DFT results

We ran rSCAN on triclinic Sr4ZrPb3O12 (P-1, #2) and found that its calculated E_g is 1.71 eV. When KNa2VSe4 (I-42m) is calculated with DD-r²SCANH, the calculated E_g is 2.49 eV. We ran DSH on BaSr2H3O3Br3 (R3) and found that its calculated E_g is 7.26 eV. We ran HSE06 on Y2VPt3 (R-3m) and found that its calculated E_g is 0.00 eV.